1. Pt6SiGe (I-42m): r²SCAN volumetric mass density 17.57 g/cm³, nearest-neighbor distance averaged over all atoms 2.503 Å, Ge–neighbour distance averaged over the 12 closest atoms 2.789 Å, Si–neighbour distance averaged over the 12 closest atoms 2.782 Å
2. Ag2GaGeTe4 (I-4), zinc at the gallium position, 1 of 4 replaced: MACE-MPA-0 (machine-learned potential) substitution energy -0.27 eV
3. Ge3HfO8 (P2/m), silicon at the germanium position (site 2 of 2), 1 of 12 replaced: HSE calculated max. energy gap near EF 3.555 eV, calculated gap between the highest occupied and lowest unoccupied levels 3.555 eV
4. Se3TeZr2, 2D slab: r²SCAN IP 5.37 eV
5. Mg7Sb (P-6m2), indium at the magnesium position (site 2 of 3), 1 of 42 replaced: r²SCAN a-axis lattice constant 6.267 Å, unit-cell edge length c 5.348 Å, doped-site bond distance d_avg, averaged over the 12 nearest neighbours 3.221 Å, ΔV_atom/V_atom 0.528 %
6. Ti2Mo (I4/mmm), (001) surface, 4.7 Å film: r²SCAN nearest-neighbor distance averaged over all atoms 2.671 Å, z_max − z_min of the slab's atomic positions 2.801 Å, shortest interatomic distance 2.671 Å
7. InGa3P3Sb (Pmm2): GGA-PBEsol average DOS within approximately ±0.4 eV of the Fermi level 0.048 states/eV per atom
8. MnWIr6 (P-6m2): r²SCAN (remark: not the ground state) magnetic moment 0.35 Bohr magnetons per atom